Simulation summary

| crystal | case | functional | remark | result |
|---|---|---|---|---|
| gas-phase reaction Mo(MeCp)(CO)2(NO) + H2 → MoH(CO)2(NO) + MeCpH | - | transition-state theory on ωB97M-V//PBE0-D3(BJ) | not checked against measurements; the saddle lies below the separated products; oxidative addition wasn't searched | log10 of the reaction frequency per molecule (s⁻¹) in 100 Pa of co-reactant at 200 °C -23.1; log10 of the reaction frequency per molecule (s⁻¹) in 100 Pa of co-reactant at 300 °C -18.1; log10 of the reaction frequency per molecule (s⁻¹) in 100 Pa of co-reactant at 400 °C -14.8 |
| gas-phase dissociative electron attachment e⁻ + MeNHNH2 → CH3NNH2⁻ + H | parent molecule: methylhydrazine | r²SCAN-D4//ωB97X-D3(BJ) | not checked against measurements | thermochemical threshold at 0 K 3.27 eV |
| the aqueous equilibrium [In(H2O)6]³⁺ + CO3²⁻ ⇌ [In(HCO3)(OH)(H2O)4]⁺ + H2O | ligand, in any protonation state: carbonate | ωB97M-V/SMD//B3LYP-D4 with 12 explicit outer waters plus a DLPNO-CCSD(T) correction found without them | the same calculation in ωB97M-V/SMD missed its lab check; the method's mean absolute error on like measurements is 2.3 log units | log10 of the association constant at 25 °C 14.5 |
| gas-phase dissociation SiCl3(OtBu)⁻ → SiCl3 + OtBu⁻ | - | ωB97M-V//ωB97X-D3(BJ) | not checked against measurements | 0 K dissociation energy 3.60 eV |
| low quartz (SiO$_{2}$) | O–S defect pair (O$_{i}$–S$_{O}$), charge +1, C1 symmetry, local vibrational mode: the only one, mainly a stretch of S-O, in a phonon gap | HSE06 at r²SCAN's lattice | its lab check passed, but had no case like this | harmonic vibrational frequency 1030 1/cm |
| reaction AlCpCl* → AlCl* + (Cp)* on Al/Ir-terminated IrAl(110) | - | rev-vdW-DF2 | - | transition-state Al–C bond length for the bond being broken 2.57 Å; absolute value of the transition-state imaginary frequency, frozen slab 167 1/cm; net charge on the adsorbate at the saddle point (Bader partitioning) 0.66 e; change in forward activation energy on including zero-point energy -0.02 eV |
| otherwise adsorbate-free Si$_{0.5}$Ge$_{0.5}$(001) 2×1 surface, epitaxially strained to Si (−2.0%) | reaction BH2* → BH* + H* (decomposition of an adsorbed fragment; the group's H moves to a surface Si atom that is three or more bonds from its site, and its B atom bonds to a surface Si atom that is two bonds from its site) at the two atoms of one dimer (Si-BH2 and Si-H), slab model with a 2.36 nm² lateral cell | RPBE//r²SCAN+rVV10 | not checked against measurements; a state with two lone dangling bonds may have a lower, spin-polarized form; one random arrangement of the alloy; the surface rearranged as it relaxed | reaction energy ΔE 0.02 eV |
| C$_{6}$H$_{6}$* on Ir(111) | - | rev-vdW-DF2 | this method missed its lab check | adsorption energy, with more negative values meaning stronger binding -2.29 eV; formation energy relative to CH$_{4}$(g) and H$_{2}$(g) 4.07 eV |